First-principles data

| crystal | symmetry | case | theory | remark | result |
|---|---|---|---|---|---|
| HfVSn2S8 | C2/m, monoclinic | - | DFT (r2SCAN) | doubtful: it includes the strain energy of another functional's geometry | energy of formation -0.89 eV/atom |
| AsTe | Fm-3m, cubic | under uniaxial strain of +2.4% in the [111] direction, other dimensions fixed | DFT (PBEsol) | - | energy relative to the unstrained cell 3.713 meV/atom; uniaxial stress, positive in tension 2.068 GPa |
| Al3As2Sb | I-4m2, tetragonal | - | SevenNet-l3i5 (machine-learned potential) | - | elastic constant C44 32.97 GPa |
| ZrPI | - | sheet, +2% biaxial strain in its plane | DFT (PBEsol) | - | mean electron mass 0.62 m_e |
| ZrPdNi2Si4 | Pm, monoclinic | biaxially strained by +4.5% in the (001) plane | DFT (r2SCAN) | - | volume 14.5 Å³/atom |
| CdZn4Se5 | I-4m2 | -2.4% biaxial strain in the (001) plane | DFT-LDA | - | mean electron mass 0.08 m_e |
| ScY2Al2N5 | R3m, rhombohedral | - | MS2 | - | mean electron mass 0.30 m_e |
| ordered PbHf0.5Ti0.5S3 | Pmm2, orthorhombic | P = 6 GPa | DFT (PBE) | - | longest distance from Ti to its first shell of neighbours 2.441 Å; change in volume -13.63 % |